Calculated properties

* RbYPuBr6 in P-31c: r2SCAN+rVV10 formation energy from the elements -1.99 eV/atom
* Cs4PbU3S12 in Im-3m: r2SCAN+rVV10 formation energy from the elements -1.40 eV/atom
* WMoSe2S2 in P-6m2: r2SCAN+rVV10 formation energy from the elements -0.79 eV/atom
* Sr2YCu2MnO7 in Ima2: r2SCAN+U formation energy from the elements -2.36 eV/atom
* BaYOsO6 in P312: r²SCAN formation energy from the elements -2.32 eV/atom
* Cs6Au3Br2Cl in C2/m: r2SCAN+rVV10 formation energy from the elements -1.16 eV/atom
* Na4Sn3S8 in C2/c: r²SCAN formation energy from the elements -0.90 eV/atom
* YScMn2Si2C in Cm: r²SCAN formation energy from the elements -0.62 eV/atom